With DFT-HSE06, we obtain for YZn2SbO6 (R3) a mean atomic volume of 11.8 Å3/atom. Calculations on ScZrN2 (R-3m) with DFT-r2SCAN yield a volumetric mass density of 5.82 g/cc, a ΔE vs. competing phases of 11 meV per atom, a cohesive energy of 6.92 eV per atom and a DOS at the Fermi level of 0.24 per eV per atom. Calculations on NaLi5As2 (R-3m) with DFT-r2SCAN (remark: without LO-TO splitting) yield a highest-frequency Γ mode without LO–TO splitting of 445 cm^-1. With DFT-r2SCAN, we obtain for Th2SiAs3 (P-4m2) a total magnetic moment per atom of 0.00 Bohr magnetons per atom. With a fit to the RPA's screening (on r2SCAN's bands), we obtain for KSnSb (P63mc) a range-separation parameter of the model dielectric function of 1.08 Å⁻¹. Calculations on Ca2HfTaN4 (R-3m) with DFT-r2SCAN yield a volumetric mass density of 8.24 g/cc, a ΔE vs. competing phases of 15 meV per atom, a cohesive energy of 6.32 eV per atom and a DOS at the Fermi level of 0.16 per eV per atom. With DFT-r2SCAN, we obtain for LiPbO(OH) (Pmn21) a calculated lowest direct bandgap of 2.69 eV. With perturbation theory (r2SCAN), we obtain for Cs3Bi2Br9 (P-3m1) (temperature: 300, bands: hse06, carriers: holes, doping: 19) an ε∞ (AMSET input) of 3.9. With DFT-r2SCAN, we obtain for Li3YF6 (R3) (no spin) a calculated lowest direct bandgap of 8.50 eV. Calculations on TiOF (P21/c) with r2SCAN+rVV10 yield a formation enthalpy of -3.41 eV per atom. Calculations on SrRu2As2 (I4/mmm) with isotropic Eliashberg theory in PBEsol yield a superconducting Tc within the isotropic approximation to Eliashberg theory of 0.3 K. With DFT-r2SCAN, we obtain for La6PbSn (Fm-3m) a calculated Eg of 0.00 eV.